Simulation summary

Task: estimate the r²SCAN+SOC result for a neutral Ga vacancy (site 4 of 4) in Ga8P7As (space group R3) (32-atom cell, from the pure elements) (remark: doubtful: it includes the strain energy of another functional's geometry).
Answer: defect formation energy 3.11 eV

Q: What does DFT-PBEsol give for the (001) surface of NiNbO4 (space group C2/m) (d_slab = 18.4 Å) (remark: doubtful)?
A: The work function is 6.12 eV.